Simulation summary

[HSE06 on r²SCAN geometries] amorphous InGaZnO4 of low density (5.53 g/cm³), O atom (bonded to 1 In, 1 Ga and 1 Zn; 3.75 Å from the defect) at interstitial H (charge +1; as a hydroxyl; nearest metals Ga at 2.3 Å, Zn at 2.6 Å, Zn at 2.9 Å, Zn at 3.6 Å and Zn at 3.6 Å) (remark: such values missed their lab check; a learned potential made the glass; includes a lasting rearrangement of the glass): quadrupole coupling C_Q of ¹⁷O = 5.00 MHz